DFT results

We ran WC on CsSr2BiO5 (Immm) and found that its average volume per atom is 18 Å^3/atom.